Calculated properties

MnSe (space group Fm-3m) / PBEsol (remark: not the ground state) / compression modulus: 56 GPa
ZnSn3Te4 (space group Pm-3m) / SevenNet-0 (machine-learned potential) / lowest Γ-point phonon frequency excluding acoustic modes (imaginary reported as negative): -85.34 cm^-1
GaAlO3 (space group Cm), -4.5% biaxial strain in the (001) plane, other dimensions held / PBEsol / hole effective mass m_h* harmonically averaged over directions: 2.259 m_e / energy relative to the unstrained structure: 55.95 meV atom⁻¹ / ⟨σ_∥⟩ (tension positive): -20.45 GPa
Pt5TlSi (space group P4/mmm), (001) plane strained biaxially by +0.75% / PBEsol / a: 3.989 Å / c: 7.093 Å / crystal density: 17.78 g/cm3 / average nearest-neighbour interatomic distance: 2.557 Å / min. Si–1NN distance: 2.451 Å / maximum distance from Si to its first-shell neighbors: 2.451 Å